Calculated properties

* a-InGaZnO$_4$ model prepared by cooling at 3 K/ps, O atom (neighbours Zn at 1.90 Å (which has 3 O), In at 2.19 Å (5 O), Zn at 2.22 Å (5 O), In at 2.25 Å (6 O); 3.28 Å from the defect) at an O vacancy (charge +1; the missing O was bonded to 2 In, 1 Ga and 1 Zn; nearest metals Zn at 1.8 Å, In at 2.0 Å, Ga at 2.1 Å, In at 3.1 Å and Ga at 3.6 Å): LAK on r2SCAN geometries (remark: not checked against measurements; a learned potential made the glass; it may ionize in a larger cell; this form is never the stable one in HSE06) ¹⁷O isotropic hyperfine coupling constant -39.0 MHz, smallest-magnitude ¹⁷O A-tensor principal component -31.5 MHz, principal ¹⁷O hyperfine coupling constant of intermediate magnitude -31.6 MHz, principal ¹⁷O hyperfine coupling constant of largest magnitude -53.8 MHz